DFT results

With optB88-vdW//rev-vdW-DF2, we obtain for the reaction Co(iPr-amd)2(g) + 2 SiH4(g) → CoSi2(s) + 2 CH3CCH(g) + 4 CH3CN(g) + C2H4(g) + 9 H2(g) (iPr-amd: N,N'-diisopropylacetamidinate) (remark: this method missed its lab check, putting depositions too far uphill) an electronic reaction energy of 8.70 eV, a reaction free energy with each gas at 1 bar (200 °C) of -2.08 eV, a reaction free energy with each gas at 1 bar (300 °C) of -3.95 eV and a reaction free energy with each gas at 1 bar (400 °C) of -5.83 eV.
Calculations on the gas-phase reaction W(O)Et4 → W(O)HEt3 + C2H4 with ωB97M(2)//PBE0-D3(BJ) (remark: not checked against measurements) yield a reaction enthalpy at 298 K of 83.2 kJ/mol.
With HSE06 hybrid DFT, we obtain for fluorine substituted for oxygen in a stack of orthorhombic Hf0.5Zr0.5O2 sandwiched between tungsten (001) electrodes (N = 7.5×10¹³ cm⁻², 2.1 Å from the electrode's outermost plane at interface 1, site with 2 Hf and 1 W bonds) (remark: one site in one model) a number of Bader electrons that the electrode gains from the defect of 0.30 and a Bader charge of the F atom of -0.84 e.
With rev-vdW-DF2//r²SCAN+rVV10, we obtain for the etch step NF3(g) → F (on 1 Al) + NF2 (on 2 Al) (NF3 breaking its N-F bond) on bare Al(111) (1.10 nm² cell) (remark: not checked against measurements) an adsorption energy before reaction (negative if bound) of -0.11 eV and a reaction energy (from the separated reactants to the product) of -3.94 eV.
With RPBE//rev-vdW-DF2, we obtain for the reaction POF3* → PF2O* + F* on Ir(111) (remark: not checked against measurements) a reaction energy (each species adsorbed separately) of -0.72 eV.
With r2SCAN meta-GGA, we obtain for a Cr-for-Si substitution in 3C-SiC in F-43m (uncharged, 2 unpaired e⁻) a distance from Cr to C (the 4 nearest C) of 1.95 Å and a stretching force constant between Cr and C (the 4 nearest C) of 10.2 eV/Å².
Calculations on the gas-phase dissociative ionization e⁻ + LuMe → Lu + CH3⁺ + 2 e⁻ with r²SCAN-D4//ωB97X-D3(BJ) (remark: not checked against measurements; an atom's spin-orbit lowering may be too small) yield a thermochemical threshold energy at 0 K of 13.07 eV.
Calculations on an O atom (neighbours Ga at 1.84 Å (which has 4 O), Zn at 1.93 Å (4 O), Zn at 1.97 Å (4 O), Zn at 2.39 Å (5 O)) in amorphous In-Ga-Zn-O (In:Ga:Zn = 1:3:6) (sample 1, generated by quenching, no defect introduced, smeared by 1 eV, energy axis anchored to the peak position measured for ZnO) with r²SCAN with half a core hole (remark: not checked against measurements; a learned potential made the glass) yield a peak cross-section of the O K-edge absorption (1st of 2 peaks) of 1.18 Mb and a peak cross-section of the O K-edge absorption (2nd of 2 peaks) of 1.10 Mb.
Calculations on the Σ37 (743)[-111] symmetric tilt grain boundary in CsCl-type RhAl with r2SCAN meta-GGA (remark: not checked against measurements; may depend on the cell's size) yield a grain boundary energy of 1.273 J/m² and an excess volume per area of 0.29 Å.
Calculations on rock-salt MgO with 2 Sr for Mg in 16 formula units (one quasi-random cell, stress-free, space group Fmmm, pseudocubic axes a ≤ b ≤ c) with DFT-LDA (remark: the same calculation in r2SCAN+rVV10 missed its lab check) yield a soft-mode frequency along a of 151 cm-1, a soft-mode frequency along b of 151 cm-1, a soft-mode frequency along c of 145 cm-1, a soft-mode share of the ionic permittivity along a of 0.21, a soft-mode share of the ionic permittivity along b of 0.21 and a soft-mode share of the ionic permittivity along c of 0.50.
Calculations on AlCp adsorbed on Al/Ni-terminated NiAl(110) with detailed balance with unit sticking on RPBE//rev-vdW-DF2 (remark: the same calculation in rev-vdW-DF2 missed its lab check on binding energies) yield a log10 of the desorption rate constant in s⁻¹ (200 °C) of -1.1, a log10 of the desorption rate constant in s⁻¹ (300 °C) of 1.9 and a log10 of the desorption rate constant in s⁻¹ (400 °C) of 3.9.
With harmonic transition-state theory on rev-vdW-DF2, we obtain for the elementary step *Al(N(CH3)2)2I → *Al(N(CH3)2)I + *N(CH3)2 over the Al-terminated Al3Ta (110) facet (remark: this method missed its lab check on barriers) a log10 of the forward rate constant in s⁻¹ (200 °C) of 3.3, a log10 of the forward rate constant in s⁻¹ (300 °C) of 5.1, a log10 of the forward rate constant in s⁻¹ (400 °C) of 6.3, a log10 of the backward rate constant in s⁻¹ (300 °C, per site at unit coverages) of 6.9 and a log10 of the reaction probability per collision from the gas (300 °C) of 0.0.
With RPBE + defect scattering theory, we obtain for an Y vacancy in Al3Y in P63/mmc (remark: not checked against measurements) a residual resistivity in the dilute limit (averaged over directions) of 30.3 μΩ cm per at.%.
With GGA-PBEsol, we obtain for a lone rhodium adatom at a B step on Rh(111) whose edge has manganese in every second site (remark: the same calculation in r2SCAN+rVV10 missed its lab check on metal adatoms; the adatom is metastable, as it's lower once it enters or rearranges the surface; the added element's arrangement is assumed) an adsorption energy at the step's foot, from the free atom (negative if bound) of -5.958 eV.
With PBEsol + transition-state theory with r²SCAN vibrations, we obtain for adsorbed atomic Hf on Al-terminated Al3Hf(101) (D0_22 structure) (most stable termination, unreconstructed) (remark: the same calculation in r2SCAN missed its lab check on pure metals' adatoms; its lowest form is Hf on Al's site plus Al adatom; a lower path may exist) a log10 of the defect's own diffusion coefficient in cm²/s at 300 °C (across [010]) of -15.8, a log10 of the surface mass-transport diffusivity δD in cm³/s at 100 °C (across [010], stoichiometric crystal) of -50.4, a log10 of the surface mass-transport diffusivity δD in cm³/s at 300 °C (across [010], stoichiometric crystal) of -36.2 and a log10 of the surface mass-transport diffusivity δD in cm³/s at 400 °C (across [010], stoichiometric crystal) of -32.3.
Calculations on Br-doped β-Ga2O3 (C2/m, 5.56% of O sites substituted, 3.2×10²¹ cm⁻³) (periodic array of neutral dopants, site beside 3 Ga (1 of them tetrahedral), at the undoped r2SCAN lattice, no spin-orbit coupling) with HSE06 on r²SCAN geometries (remark: not checked against measurements; forms that distort the whole host were lower) yield a shift on doping of the lowest level into which the valence band edge splits of -0.352 eV, a spectral weight of the lowest level into which the valence band edge splits of 21 %, a shift on doping of the second-lowest level into which the valence band edge splits of -0.277 eV, a spectral weight of the second-lowest level into which the valence band edge splits of 11 %, a shift on doping of the third-lowest level into which the valence band edge splits of 0.381 eV and a spectral weight of the third-lowest level into which the valence band edge splits of 54 %.
Calculations on TiPtSi in Pnma (DFT-r2SCAN optimised structure, b0 < a0 < c0) with r²SCAN + SOC + Boltzmann transport with a constant mean free path (remark: the same calculation in r2SCAN missed its lab check; a component's sign depends on the scattering that is assumed) yield an ordinary weak-field Hall coefficient at 295 K (negative if electron-like) (field along a) of 3.62 ×10⁻¹⁰ m³/C, an ordinary weak-field Hall coefficient at 295 K (negative if electron-like) (field along b) of 95.0 ×10⁻¹⁰ m³/C, an ordinary weak-field Hall coefficient at 295 K (negative if electron-like) (field along c) of 44.1 ×10⁻¹⁰ m³/C and an ordinary weak-field Hall coefficient at 295 K (negative if electron-like) (averaged over directions) of 47.6 ×10⁻¹⁰ m³/C.
Calculations on the gas-phase dissociative electron attachment e⁻ + BH(NMe3) → B(NMe3) + H⁻ with ωB97M-V//ωB97X-D3(BJ) (remark: not checked against measurements; a ground state's spin is unsure) yield a thermochemical threshold energy at 0 K of 2.93 eV.
Calculations on an extra Cd atom in FSG dielectric (SiOF) (7% F) (total charge +1, EF halfway between the band edges, sample mean over cells with the metal at each cell's lowest-energy site) with PBEsol on r²SCAN geometries (remark: not checked against measurements; the glass is a bond-switching model) yield a solution energy (against bulk Cd) of 2.02 eV and a solution energy (against a free Cd atom) of 0.82 eV.
With DD-r²SCAN, we obtain for an O vacancy in ZnO (M_tot = 0 μ_B at q = +2, M_tot = 1 μ_B at q = +1) (remark: one charge is never the lowest (negative U); such barriers missed their lab check, and real ones can be far lower) a classical capture barrier from the configuration-coordinate curves (hole capture at charge +1) of 0.29 eV.
Calculations on the N dopant at the O site of amorphous In-Ga-O with cation ratio In:Ga = 3:1 (on O site, pre-defect bond distances 1.85 Å to Ga and 2.17/2.31/2.32 Å to In) with r2SCAN meta-GGA (remark: a learned potential made the glass; not checked against measurements, and a related check on crystals missed; one site in one model) yield a reaction energy of filling the O vacancy (negative if favourable) (from ½N2, charge 0 when empty and -1 when filled, Fermi level at the conduction band minimum) of 0.14 eV and a reaction energy of filling the O vacancy (negative if favourable) (from ½N2, charge +2 when empty and -1 when filled, Fermi level at the conduction band minimum) of 0.42 eV.
Calculations on AlN, layered hexagonal, buckling suppressed by constraint, cation-site dopants Ca (16.7%) and Zr (16.7%) (cell and ions relaxed to zero stress, single Al32Ca8Zr8N48 SQS cell) with r²SCAN+rVV10 (remark: not checked against measurements) yield a lattice constant a of 3.480 Å and a lattice constant c of 4.419 Å.
Calculations on the reaction SiICH2CHCH2* → CH2CHCH2* + SiI* on Co/Si-terminated CoSi(100) with optB88-vdW//rev-vdW-DF2 (remark: not checked against measurements) yield a reaction energy (each species adsorbed separately) of 0.16 eV.
Calculations on gas-phase formation of the bare Al⁺ ion via e⁻ + Al(SiH3) → Al⁺ + SiH3 + 2e⁻ with CCSD(T)//ωB97X-D3(BJ) (remark: not checked against measurements) yield a thermochemical threshold energy at 0 K of 8.39 eV.
Calculations on the etch step (*Si)2(*SiF)Si• + BCl3(g) → (*Si)2(*SiF)SiCl + BCl2(g) (the dangling bond taking Cl from BCl3) on mono-F-terminated Si(100)-(2×1) (one F bonded to each dimer atom) (surface area of 1.18 nm² per cell) with r²SCAN+rVV10 yield a zero-point correction to the reaction energy (from the separated reactants to the separated products) of -0.04 eV.
With HSE06 on r²SCAN geometries, we obtain for an In atom (bonded to 6 O; 3.53 Å from the defect) at an O vacancy (charge 0; the missing O was bonded to 1 In, 1 Ga and 1 Zn; nearest metals In at 1.8 Å, Zn at 1.9 Å, Ga at 2.3 Å, In at 2.9 Å and In at 3.5 Å) in amorphous InGaZnO4 (remark: such values missed their lab check, which had only other elements; a learned potential made the glass) a quadrupole coupling C_Q of ¹¹⁵In of 122 MHz.
Calculations on BaPdSi3 in I4mm (r²SCAN geometry) with r²SCAN + SOC yield a product ρλ of resistivity and mean free path (constant mean free path, along a) of 13.1 ×10⁻¹⁶ Ω m², a product ρλ of resistivity and mean free path (constant mean free path, along c) of 24.6 ×10⁻¹⁶ Ω m² and a product ρλ of resistivity and mean free path (constant mean free path, from the conductivity's mean over directions) of 15.5 ×10⁻¹⁶ Ω m².
With transition-state theory on ωB97M-V//r²SCAN+rVV10, we obtain for the reaction [CH2O3S]H* + RuO4 → [CH2O3S]ORuO2(OH)* at a full inhibitor layer of methanesulfonic acid (bound by MeSO3H + OH* → CH3SO3* + H2O; 0.7 per nm²) on methylated a-SiO2 slab modeling SiOCH, bearing 2.8 Si-CH3 groups and 1.4 OH groups per nm² (1.45 nm² periodic slab, gas held at 10 Pa) (remark: not checked against measurements; an unconfirmed saddle; its electronic state is in doubt; one patch of a glass that a learned potential made; the slab may have a lower form; with estimated vibrations) a log10 of the net rate per site in s⁻¹, ignoring competing reactions (150 °C) of -13.8, a log10 of the net rate per site in s⁻¹, ignoring competing reactions (250 °C) of -11.1 and a log10 of the net rate per site in s⁻¹, ignoring competing reactions (350 °C) of -9.3.
Calculations on the reaction HfCp(NMe2)3 → C11H22HfN3* + H* (by C-H scission; HfCp(NMe2)3 = (cyclopentadienyl)tris(dimethylamido)hafnium) at a full inhibitor layer of thiophene (bound by thiophene → C4H4S*; 2.7 per nm²) on clean tungsten (110) surface (A = 1.48 nm² per cell) with r²SCAN+rVV10 (remark: not checked against measurements) yield a transition-state energy (relative to the separated reactants) of 0.17 eV, an activation barrier (from the adsorbed state) of 1.21 eV and a shift of the transition-state energy by the inhibitor (inhibited less uninhibited surface, each at its best site) of 3.39 eV.
With LAK with a full core hole on r²SCAN geometries, we obtain for an O atom (neighbours Ga at 1.91 Å (which has 5 O), Zn at 1.98 Å (4 O), Zn at 2.06 Å (5 O), In at 2.08 Å (6 O); 3.38 Å from the defect) at an O vacancy (charge 0; the missing O was bonded to 2 In and 1 Zn; nearest metals In at 1.7 Å, Zn at 1.8 Å, In at 1.9 Å, In at 3.3 Å and Zn at 3.3 Å) in amorphous In-Ga-Zn-O (In:Ga:Zn = 3:1:1) (1 eV broadening applied, energy calibrant: measured ZnO peak) (remark: such values missed their lab check; a learned potential made the glass; it may ionize in a larger cell; includes a lasting rearrangement of the glass) an onset of the O K-edge absorption (where the cross-section reaches 0.25 Mb) of 532.46 eV, a centroid of the O K-edge absorption (over 528 to 548 eV) of 538.67 eV, a peak energy of the O K-edge absorption (1st of 2 peaks) of 535.4 eV and a peak energy of the O K-edge absorption (2nd of 2 peaks) of 537.3 eV.
Calculations on a C-for-O substitution in corundum (Al2O3) (charge 0, C2 symmetry, local vibrational mode: the only one) with PBEsol at r²SCAN's lattice (remark: its lab check passed, but had no case like this; may lie within the host's longitudinal optical band) yield a harmonic wavenumber of 899 cm-1.
Calculations on a single Bi adatom on Mo(110) (unreacted with the surface) with RPBE (remark: the same calculation in r2SCAN+rVV10 missed its lab check) yield a binding energy against the free atom (positive if bound) of 3.75 eV.